Simulation summary

formula, space group, case, method, result, observed
GaAl3SbAs3, R3m, -3.6% uniaxial strain along [1-100], hybrid DFT (HSE06), "calculated smallest direct gap 1.175 eV; energy relative to the unstrained cell 11.06 meV/atom; uniaxial stress, positive in tension -3.978 GPa", -
ScPS₂Se₂, "C2, No. 5", -, DFT (PBEsol), calculated smallest direct gap 0.837 eV, -
K2GaBiO4, P2/m, -, DFT (PBEsol), calculated smallest direct gap 2.196 eV, -
Cs₂HOCl, "P2₁/m, No. 11", using the Rb₂HOCl cell parameters, hybrid DFT (HSE06), calculated smallest direct gap 5.843 eV, -
GeSi₃, "C2/m, No. 12", -, r2SCAN+rVV10, calculated smallest direct gap 1.023 eV, -
Sn₂PtS₃Se₃, "P3m1, No. 156", -, HISS, calculated smallest direct gap 2.123 eV, -
Cs₅CuO₂Te, "P4/mmm, No. 123", at 0.5 GPa, LDA+U, calculated smallest direct gap 0.975 eV, -
zircon-type YVO₄, -, -, hybrid DFT (HSE06), calculated smallest direct gap 4.463 eV, band gap = 3.8 eV